First-principles data

1. SnPdF6 (I4/m), transition: Néel: r²SCAN linear response, Monte Carlo Néel temperature from linear-response theory 47 K